r2SCAN meta-GGA gives Cs3RbTl2Cl10 [Pmm2] (remark: doubtful: the cell and its end members may not have kept one structure) an excess enthalpy over a mechanical mixture of I4mm Cs2TlCl5 and I4mm Rb2TlCl5 of 0.798 meV/atom.